Calculated properties

Q: What does TASK give for a Si dangling bond (backed by two Si and one O) near the interface of SiO2 on Si(001) (model 3) (0.8 Å into the Si from interface 2) (remark: one site in one model; one charge is only metastable; the same calculation in HSE06 failed its lab check)?
A: The energy of the 0/-1 charge transition level above the valence-band maximum of silicon is 1.26 eV.

Task: estimate the DFT (r2SCAN) result for an O vacancy near the interface of HfO2/SiO2 on Si(001) (2.7 Å into the amorphous SiO2 from interface 2, the first interface of SiO2 with HfO2, at a site bonded to 2 Si) (remark: one site in one model; one charge is only metastable; not converged with the cell's size; the same calculation in HSE06 missed its lab check).
Answer: energy of the +2/0 charge transition level above the valence-band maximum of silicon -0.27 eV